Q: What does r2SCAN+rVV10 give for cation-codoped polar orthorhombic Hf$_{0.5}$Zr$_{0.5}$O$_{2}$ containing Lu (12.5% of cation sites) and Nb (12.5% of cation sites) (zero external stress, random alloy modelled by one Hf$_{12}$Zr$_{12}$Lu$_{4}$Nb$_{4}$O$_{64}$ SQS) (remark: not checked against measurements)?
A: The calculated VBM–CBM gap (counting any defect levels) is 3.37 eV.